Calculations on an unsupported 8-cation-layer (011) slab cleaved from ferroelectric o-ZrO2 (Pca21) (polar axis c, with 1 × (O added as a peroxide) on each face per 38 Å² cell, faces named by its polarization as cut) with r²SCAN+rVV10 (remark: not checked against measurements; the film left that phase as it relaxed, and what it became depends on the search) yield an excess stress per surface in the direction of the 5.27 Å cell edge (positive values tensile) of -4.11 N/m, a half the slab's total excess 2D stress perpendicular to the 5.27 Å lattice vector (tensile positive) of 5.41 N/m and an absolute in-plane excess shear stress per surface parallel to the 5.27 Å cell edge of 0.01 N/m.